Computed values

| Crystal | Symmetry | System | experiment | Method | Remark | Result |
|---|---|---|---|---|---|---|
| WLiSbO₆ | P4̄2₁m | - | - | DFT-r2SCAN | - | heat of formation -2.05 eV per atom |
| barium zirconium titanium sulfide (Ba₂ZrTiS₆) | P2₁/c | - | - | r2SCAN+rVV10 | - | atomic volume 23.5 Å3/atom |
| η2-AlCu | - | (0 1 0) surface plane | - | RPBE | - | γ_surf 1.09 J/m² |
| NaGe₂Ta₄S₈ | Pm | - | - | a learned potential, on a structure that the potential relaxed and DFT didn't | - | MLIP-relaxed volume (no DFT relaxation) 19.53 Å3/atom; energy of formation ΔE_f from a machine-learned interatomic potential at the geometry optimized with that potential rather than DFT -1.053 eV per atom; energy relative to competing phases from a machine-learning potential, on a geometry optimized with the potential but not with DFT 69 meV/atom |
| TaO₂F | P6̄m2 | - | - | DFT-r2SCAN | - | heat of formation -3.23 eV per atom |
| Zn6Ga5SbSe16 | P-4 | - | - | r2SCAN+rVV10 | - | density ρ 5.27 g/cm3; energy relative to competing phases 44 meV/atom; E_coh 3.21 eV per atom |
| rock-salt BaTe | - | - | density = 5.13 g/cm³ (298 K), cohesive energy = 707 kJ/mol, or 3.66 eV per atom (heats of formation) | r2SCAN+rVV10 | - | density ρ 5.08 g/cm3; E_coh 4.46 eV per atom |
| Si₂N₂Te | Cmc2₁ | - | - | DFT-r2SCAN | - | density ρ 4.33 g/cm3; energy relative to competing phases 199 meV/atom; E_coh 4.96 eV per atom |
| cobalt germanide (Co₉Ge) | Cmmm | - | - | DFT-r2SCAN | - | atomic volume 11.1 Å3/atom |
| La3Ir2Zn | Pnma | (100) surface | - | DFT-r2SCAN | on (100), O next to La, H to Ir and La | H₂O dissociation barrier relative to the adsorbed molecule at the r2SCAN level 0.07 eV; DFT-r2SCAN transition-state energy for bond cleavage in H₂O -0.58 eV |
| titanium nickel arsenide (TiNi₄As₂) | P4₂/mnm | - | - | DFT-r2SCAN | - | density ρ 8.10 g/cm3; energy relative to competing phases 42 meV/atom; E_coh 4.58 eV per atom; electronic DOS g(E_F) 0.70 per eV per atom |
| Ba₃KSbTe₂ | Cc | (1 3 1̄) surface plane | - | r2SCAN+rVV10 | - | γ_surf 0.55 J/m² |